Calculated properties

- CsRbAg6Te4 in C2/m, -0.8% uniaxial strain parallel to [001]: hybrid DFT (HSE06) maximum first-shell bond length around silver 3.085 Å, average lateral strain 0.355 %
- MgAg2MnO4 in P2/m, -1.5% biaxial strain in the (001) plane: hybrid DFT (HSE06) maximum first-shell bond length around silver 2.093 Å, lattice strain perpendicular to the (001) planes 0.542 %
- AgAlS2 in Pna21: hybrid DFT (HSE06) maximum first-shell bond length around silver 2.595 Å
- Ag2ZnSiO4 in Pc, (010) plane strained biaxially by +1.5%: DFT (r2SCAN) maximum first-shell bond length around silver 2.530 Å
- AgC2N3 in Pnma, (001) plane strained biaxially by +3%: DFT (r2SCAN) maximum first-shell bond length around silver 2.077 Å, lattice strain perpendicular to the (001) planes -3.195 %
- Ag2Sb2SeS5 in Cm, at 6 GPa: DFT (r2SCAN) maximum first-shell bond length around silver 2.826 Å, relative change in volume ΔV/V_0 -15.12 %
- AgIn5 in Cmmm: DFT (r2SCAN) maximum first-shell bond length around silver 3.221 Å